DFT results

* Ir2MoTi3 (space group #65): PBEsol ΔHf -0.74 eV atom⁻¹
* Al3Ga8 (space group #12): LDA (remark: doubtful: it includes the strain energy of another functional's geometry) ΔHf 0.06 eV atom⁻¹
* TiNbSb (space group I4mm): LDA (remark: doubtful: it includes the strain energy of another functional's geometry) ΔHf -0.37 eV atom⁻¹
* CoFe3Ti12 (space group #12): optPBE-vdW (remark: doubtful: it includes the strain energy of another functional's geometry) ΔHf -0.20 eV atom⁻¹
* S2Se2SnW (space group #8), atomically thin sheet, 1 layer: LDA (remark: doubtful: it includes the strain energy of another functional's geometry) ΔHf -0.27 eV atom⁻¹
* HfO4Zn2 (space group #12): HSE06 ΔHf -2.44 eV atom⁻¹
* Ag3NaS2Se2Zr (space group #35): r2SCAN+rVV10 ΔHf -0.84 eV atom⁻¹
* MoNb12Ta3 (space group #38): PET-OMAD-S (machine-learned potential) ΔHf -0.01 eV atom⁻¹
* AlLa3S7Ti (space group #173): HSE06 ΔHf -2.09 eV atom⁻¹
* AgB2Ba2S6 (space group #12): r2SCAN ΔHf -1.21 eV atom⁻¹
* Ir4MgY (space group #216): vdW-DF2 ΔHf -0.65 eV atom⁻¹
* La3O3Sb (space group #12): MACE-MPA-0+D3(BJ) (machine-learned potential) ΔHf -3.01 eV atom⁻¹
* InPt5 (space group #65): r2SCAN ΔHf -0.28 eV atom⁻¹
* Co9Fe2Mn (space group #123): PBEsol ΔHf 0.04 eV atom⁻¹
* LaRhSb2 (space group #129): PBEsol ΔHf -0.86 eV atom⁻¹
* Pd2Se3 (space group #60): r2SCAN ΔHf -0.29 eV atom⁻¹
* GeRhTe3 (space group R-3): r2SCAN+D3(BJ) ΔHf -0.30 eV atom⁻¹
* FeCo6Ni2 (space group Immm): r2SCAN ΔHf -0.01 eV atom⁻¹
* TiSiNbGe3 (space group C2): rVV10 (remark: doubtful: it includes the strain energy of another functional's geometry) ΔHf -0.25 eV atom⁻¹
* MgPb2Sn3Te6 (space group C2/m): PET-MAD-S 1.6 (machine-learned potential) ΔHf -0.47 eV atom⁻¹
* Cu7Pt3 (space group #12): PBEsol ΔHf -0.12 eV atom⁻¹
* ordered Sn0.25Ge0.5Si0.25Te1.25S0.75 (space group #1): SCAN+rVV10 (remark: doubtful: it includes the strain energy of another functional's geometry) ΔHf -0.18 eV atom⁻¹
* LaLu3Ni4Sn2 (space group #38): PBEsol ΔHf -0.59 eV atom⁻¹
* Hg3SeTe2 (space group #44): PBEsol ΔHf -0.16 eV atom⁻¹